First-principles data

| compound | case | theory | remark | ¹⁷O quadrupole coupling constant (C_Q) [MHz] |
|---|---|---|---|---|
| InGaZnO4 in the amorphous state | O atom (bonded to 2 In and 1 Ga; 3.80 Å from the defect) at an O vacancy holding two H (charge +2; as one H on metal and a hydroxyl; the missing O was bonded to 3 In; nearest metals In at 2.0 Å, In at 2.1 Å, In at 2.3 Å, Zn at 3.1 Å and In at 3.2 Å) | HSE06 on r²SCAN geometries | such values missed their lab check; a learned potential made the glass | 5.20 |